DFT results

r²SCAN predicts that Pd2CuSb (Fm-3m) has a ρ of 10.50 g/cm^3, an energy above the convex hull of competing phases of 52 meV per atom, an atomisation energy per atom of 3.93 eV per atom and a density of states at the Fermi level of 0.52 per eV per atom.
r²SCAN gives Y3ThN4 (Pm-3m) a ρ of 7.47 g/cm^3, an energy above the convex hull of competing phases of 13 meV per atom, an atomisation energy per atom of 6.58 eV per atom and a density of states at the Fermi level of 0.17 per eV per atom.
r²SCAN gives SrMo2O7 (P-1) a ρ of 4.61 g/cm^3, an energy above the convex hull of competing phases of 21 meV per atom and an atomisation energy per atom of 5.76 eV per atom.
r2SCAN+rVV10 predicts that monoclinic ordered Hg0.25Zn0.75O (C2, monoclinic) has a ρ of 7.43 g/cm^3, an energy above the convex hull of competing phases of 52 meV per atom and an atomisation energy per atom of 3.43 eV per atom.
r2SCAN+D4 gives trigonal Bi20Se3 (P-3m1, trigonal) a ρ of 9.22 g/cm^3, an energy above the convex hull of competing phases of 11 meV per atom and a density of states at the Fermi level of 0.11 per eV per atom.
r²SCAN gives Ba3SrO4 (Pm-3m) a ρ of 5.74 g/cm^3, an energy above the convex hull of competing phases of 36 meV per atom and an atomisation energy per atom of 5.19 eV per atom.
r²SCAN gives tetragonal Rb2CaCdF6 (P4/nbm, tetragonal) a ρ of 4.20 g/cm^3, an energy above the convex hull of competing phases of -1 meV per atom and an atomisation energy per atom of 4.21 eV per atom.
r2SCAN+rVV10 gives orthorhombic TlBr2Cl (Pnna, orthorhombic) a ρ of 5.56 g/cm^3, an energy above the convex hull of competing phases of 11 meV per atom and an atomisation energy per atom of 2.34 eV per atom.
r2SCAN+rVV10 predicts that orthorhombic Cs4Ta3Ni3As6 (C222, orthorhombic) has a ρ of 4.72 g/cm^3, an energy above the convex hull of competing phases of 119 meV per atom, an atomisation energy per atom of 4.28 eV per atom and a density of states at the Fermi level of 0.25 per eV per atom.
r²SCAN predicts that monoclinic PtGe2 (platinum digermanide) (P21/c, monoclinic) has a ρ of 10.40 g/cm^3, an energy above the convex hull of competing phases of 6 meV per atom, an atomisation energy per atom of 4.80 eV per atom and a density of states at the Fermi level of 0.33 per eV per atom.
r²SCAN gives rhombohedral Pd2Pt3 (R-3m, rhombohedral) a ρ of 17.53 g/cm^3, an energy above the convex hull of competing phases of 25 meV per atom, an atomisation energy per atom of 5.06 eV per atom and a density of states at the Fermi level of 1.68 per eV per atom.
r2SCAN+U predicts that rhombohedral MnFe2Sb2(PO4)6 (R-3, rhombohedral) has a ρ of 3.69 g/cm^3 and an energy above the convex hull of competing phases of -4 meV per atom.
r2SCANh predicts that trigonal CaZn15S16 (P3m1, trigonal) has a ρ of 3.94 g/cm^3.
GGA-PBEsol predicts that orthorhombic BaPd (Cmcm, orthorhombic) has a ρ of 7.00 g/cm^3 and a density of states at the Fermi level of 0.19 per eV per atom.
r2SCAN+rVV10 gives orthorhombic NaLiZnGa2Te5 (P212121, orthorhombic) a ρ of 5.08 g/cm^3, an energy above the convex hull of competing phases of 33 meV per atom and an atomisation energy per atom of 2.95 eV per atom.
r²SCAN predicts that triclinic La16PtIr15O48 (P-1, triclinic) has a ρ of 9.86 g/cm^3, an energy above the convex hull of competing phases of 87 meV per atom and an atomisation energy per atom of 6.12 eV per atom.